When LiO2Ti (Fm-3m) is measured, the density is 3.8 g/cm³ (powder, cubic, disordered Li and Ti). LiO2Ti (space group #123) was studied in PBEsol, where its lattice constant a equals 2.930 Å, its lattice constant c equals 3.946 Å, its density equals 4.254 g/cm³ and its mean distance to the nearest neighbour equals 1.973 Å. As measured, unstrained BaO3Ti (tetragonal, P4mm) has a smallest direct gap of 3.05 eV (single crystal, 298 K, from k^2 extrapolation, optical absorption edge). Within GW (G0W0 from PBE), tetragonal perovskite BaO3Ti ((001) in-plane biaxial strain of +1%) is found to have a calculated smallest direct gap of 3.501 eV. Within PBE, CuGaSi (space group #216) (remark: without LO-TO splitting) is found to have a highest zone-center phonon of 264 cm⁻¹. HfZr2TiO8 (space group I-42m) (-1% biaxial strain in the (110) plane) was studied in PBEsol (remark: without LO-TO splitting), where its highest zone-center phonon equals 734 cm⁻¹. Measurements on unstrained CoFe (Pm-3m) find an ordered moment of 2.9 μB (for Fe). Within PBEsol, CoFe (space group #38) ((100) in-plane biaxial strain of +1.2%) is found to have a density of states within about 0.2 eV of the Fermi level of 0.937 states/eV per atom, a spin polarisation near the Fermi level of -61.98 %, a largest spin moment on one atom of 2.630 μB and a mean in-plane stress, positive in tension of 4.746 GPa. Within PBE+D3(BJ), S3SeTiW (space group #156) is found to have a lattice constant a of 3.255 Å, a lattice constant c of 12.02 Å, a density of 6.127 g/cm³, a mean distance to the nearest neighbour of 2.435 Å, a shortest distance from Ti to its first shell of neighbours of 2.411 Å and a longest distance from Ti to its first shell of neighbours of 2.417 Å. Mg2YPO6 (space group Cc) was studied in PBE, where its mean distance from the P site to its 6 nearest neighbours equals 1.870 Å. INa3S (space group #146) (lattice parameters set to Ag3SI values) was studied in GW (G0W0 from PBE), where its calculated band gap equals 4.72 eV.